Calculated properties

r2SCAN+D3(BJ) gives trigonal Sn2Zr2S7Se in P3m1 a volumetric mass density of 4.325 g/cm³, a mean nearest-neighbour (NN) spacing of 2.577 Å, a unit-cell edge length a of 3.679 Å, a c-axis lattice parameter of 23.69 Å and a mean distance d_avg of the 6 nearest atoms from the Sn site of 2.574 Å.